Calculated properties

- V_Ga near the Si$_3$N$_4$/Al$_{0.25}$Ga$_{0.75}$N interface on the polar faces of Al$_{0.25}$Ga$_{0.75}$N, 5.8 Å into the Al0.25Ga0.75N from interface 1, the metal face, (0001), of Al0.25Ga0.75N against Si3N4, at a site bonded to 4 N: TASK (remark: one site in one model; the defect moves or rebonds away from this site; the same calculation in HSE06 missed its lab check) (+3/+2) charge transition level above the VBM of Al$_{0.25}$Ga$_{0.75}$N 0.68 eV, (+2/0) charge transition level above the VBM of Al$_{0.25}$Ga$_{0.75}$N 0.29 eV
- HfO$_2$ (orthorhombic, Pca21, polar) with 6.25% of the anions replaced by S, stress-free, Hf32O60S4 cell, uniform polarization reversal with the polar and spacer layers swapping roles: HSE06 on r²SCAN+rVV10 geometries calculated energy band gap (at the transition state) 4.06 eV